[PBEsol] Cs5Sr2Sb3 in I4/mmm, (100) surface, 5.9 Å film: avg. NN distance rNN = 3.557 Å, geometric slab thickness excluding atomic radii = 9.475 Å, shortest interatomic distance d_min = 3.238 Å